Computed values

Within a mean-field microkinetic model on r²SCAN+rVV10//rev-vdW-DF2 (worse than guessing on published processes), thermal ALD of ScSi on Sc/Si-terminated ScSi(010) (axes c < a < b) from Sc(Me-amd)Cp2, then SiHCl3, then H2 (doses: 10 Pa for 2 s then 100 Pa for 10 s then 100 Pa for 10 s, with 5 s purges, Me-amd: N,N'-dimethylacetamidinate) (remark: this model missed its lab check; the model has no silicide that is richer in Si; the precursor already loosens a ligand as it lands; the model has no sink for the precursor's carbon, so any that stays limits growth; some by-products' volatility is assumed; saturation is unsure, as dense layers rebuild the surface; no growth of ScSi, with solid SiC favoured; that may be false, as this functional puts deposition too far uphill) is found to have a net Sc loading per cycle at T = 100 °C of 0.00 atoms/nm², a net Sc loading per cycle at T = 200 °C of 0.00 atoms/nm², a net Sc loading per cycle at T = 300 °C of 0.00 atoms/nm² and a net Sc loading per cycle at T = 400 °C of 0.00 atoms/nm².
Within RPBE on rescaled PBEsol geometries, a kink in a ledge lying along [011] on the (100) surface plane of cubic nickel (Fm3̄m, no. 225) (non-reconstructed (11 2̄ 1) vicinal model, 7.3 Å between kinks, 9.0 Å terraces) (remark: the same calculation in r2SCAN+rVV10 missed its lab check) is found to have an estimated mean separation of thermally excited kinks (25 °C, independent-kink approximation) of 46 nm.
an N vacancy with added H near the interface of HfO2 on GaN(0001) (1.5 Å into the GaN from interface 1, the Ga face, (0001), of GaN against HfO2) was studied in hybrid DFT (HSE06) (remark: one site in one model; its depth differs with its charge), where its net spin moment, q = -1 equals 1 Bohr magnetons, its H–Ga bond length, the shortest bond of the H atom, in charge state -1 equals 1.824 Å, its atomic charge of H in the intrinsic atomic orbital basis, charge state -1 equals -0.21 e and its highest Hirshfeld atomic spin density, on Ga, q = -1 equals 0.14 Bohr magnetons.
Within hybrid DFT (HSE06), C on Ga's site with added H near the interface of Si3N4 on the polar faces of GaN (5.7 Å into the GaN from interface 1, the Ga face, (0001), of GaN against Si3N4) (remark: one site in one model; the passivant doesn't stay bonded at the defect; this method missed its lab check) is found to have an A_iso(C1̄3) at the site of maximum spin density, q = +1 of 171.8 MHz.
An In atom (bonded to 5 O; 3.11 Å from the defect) at an O vacancy holding two H (charge 0; as two H on metals; the missing O was bonded to 3 In; nearest metals In at 1.9 Å, In at 2.1 Å, In at 2.3 Å, In at 3.1 Å and Ga at 3.4 Å) in a-InGaZnO (In:Ga:Zn = 2:1:1) was studied in HSE06 on r²SCAN geometries (remark: such values missed their lab check, which had only other elements; a learned potential made the glass), where its ¹¹⁵In C_Q equals 86 MHz.
Ta incorporated on the Zn sublattice in tetragonal ordered Mg₀.₅Zn₀.₅Se (P4̄m2, no. 115) (alloy with ordered site occupancies) was studied in hybrid DFT (HSE06) (remark: spin-orbit coupling matters here, and is left out; less sure for a partly filled d or f shell; the host's gap may be too narrow), where its E(3+/2+) - E_VBM equals 0.55 eV, its E_CBM - E(3+/2+) equals 2.39 eV, its E(2+/+) - E_VBM equals 1.21 eV, its E_CBM - E(2+/+) equals 1.73 eV, its E(+/0) - E_VBM equals 2.74 eV and its E_CBM - E(+/0) equals 0.20 eV.
Within LC-ωPBE, a Ge dangling bond (backed by two Si and one Ge) near the interface of SiO2 on relaxed Si0.75Ge0.25(001) (0.9 Å into the Si0.75Ge0.25 from interface 1, total charge 0, reaction: Ge• + HCl → Ge-Cl + H) (remark: one path at one site in one model; the released atom ends up bonded, not free; an end point may not be fully relaxed; more than one step, with one saddle converged; the path dips below its end; the products have a lower arrangement; not checked against measurements) is found to have a reverse reaction barrier of 0.68 eV.
Within r²SCAN+rVV10, the reaction Si2H6(g) → SiH3* + SiH3* (dissociative adsorption; SiH3 goes to the Si atom and SiH3 to the C atom) at two bonded surface atoms (bare Si and bare C) on 4H-SiC(112̄0) with all other surface sites terminated by H (simulation cell of area 1.07 nm²) (remark: not checked against measurements) is found to have an E_ads before reaction (negative = bound) of -0.63 eV and a reaction energy ΔE (separated reactants → product) of -2.43 eV.
Zr diffusion via vacancies in tetragonal niobium trialuminide (I4/mmm, no. 139) (occupying the Al lattice site, associated with a missing Al atom) was studied in PBEsol on r²SCAN geometries (remark: not checked against measurements), where its Eb(solute–vacancy), with Eb > 0 for attraction equals 0.15 eV.
a free-standing (100) film of 6 cation layers cut from polar orthorhombic (Pca21) ZrO2 (polar axis c, 1×2 cell, bare, doped with 1 Sn for Zr per 51 Å² cell, dopants in the second cation layer) was studied in one-shot HSE06 on r²SCAN+rVV10 orbitals and geometries (remark: not checked against measurements; the k-mesh can miss a band edge), where its ionisation energy at the face closer to the dopants equals 8.35 eV, its IP (far surface) equals 8.16 eV, its electron affinity (E_vac − EC), near-dopant face equals 3.32 eV, its χ (surface far from the dopants) equals 3.13 eV and its calculated band gap Eg (counting any surface states) equals 5.03 eV.
Within G0W0@ωB97X-D3(BJ)//ωB97X-D3(BJ), gaseous WOBr3 (name: tribromooxotungsten) (remark: not checked against measurements) is found to have a binding energy of the occupied level numbered 1 from the HOMO, degenerate sets counted once of 8.1 eV, a binding energy of the occupied level numbered 2 from the HOMO, degenerate sets counted once of 10.7 eV, a binding energy of the occupied level numbered 3 from the HOMO, degenerate sets counted once of 11.1 eV, a binding energy of the occupied level numbered 4 from the HOMO, degenerate sets counted once of 11.3 eV, a binding energy of the occupied level numbered 5 from the HOMO, degenerate sets counted once of 12.0 eV and a binding energy of the occupied level numbered 6 from the HOMO, degenerate sets counted once of 12.1 eV.
Within RPBE//r²SCAN+rVV10, the etch step (*O)SiF3 + HCl(g) → *OH + SiClF3(g) (HCl breaking the last Si-O back bond; once the site has reacted with 2 HF) on α-SiO₂ (cristobalite) (101) functionalized with 4.9 NH₂ groups per nm² (in-plane cell area of 1.63 nm²) (remark: not checked against measurements; a better way to the gas may need less; the surface is metastable, as it has a lower form) is found to have a desorption energy of the gas-phase product of -0.24 eV.
Within HSE06-D3(BJ) on r²SCAN+rVV10 geometries, Se (one atom) on suspended graphene with a 21.8° tilt boundary of pentagons and heptagons (remark: barely checked against measurements) is found to have an Eb (most stable site, vs. free atom, positive when bound) of 0.75 eV.
Within DFT (r2SCAN), Cr incorporated on the B sublattice in cubic boron monoarsenide (M_tot = 2 μ_B at q = +1, M_tot = 3 μ_B at q = 0) (remark: may be a broken-symmetry spin state) is found to have a ΔQ (+1/0) of 2.56 amu^½ Å and a maximum atomic displacement between charge states +1 and 0 of 0.19 Å.
Within RPBE//rev-vdW-DF2, CH₃CH* → CH₃* + CH* on the Al/Cu-terminated θ-CuAl₂(101) surface (remark: not checked against measurements) is found to have a reaction energy E_rxn, non-interacting separate adsorbates of 0.27 eV.
Within PBEsol on rescaled r²SCAN geometries, (111) cleavage through a layer of substitutional Se on Rh sites in cubic elemental rhodium (Fm3̄m, no. 225) (selenium sheet concentration 4.0/nm², equivalent to 1 in every 4 primitive planar cells, neutral supercell, split at an interlayer distance of 2.19 Å) (remark: not checked against measurements; may be of another magnetic state) is found to have a W_sep(with Se) − W_sep(pure) per Se atom for rigid cleavage of -1.67 eV, a maximum traction under rigid separation (estimated at the r2SCAN peak-traction opening) of 29.1 GPa and a relative change in peak traction compared with the pure crystal, estimated at the r2SCAN peak opening of -23.0 %.